DFT results

When Tl2SnPbS3 in Cm is calculated with HSE (remark: doubtful: it includes the strain energy of another functional's geometry), the Tl₂Pb₂S₃–Tl₂Sn₂S₃ mixing energy (C2/m endmembers as reference) is 0.839 meV/atom.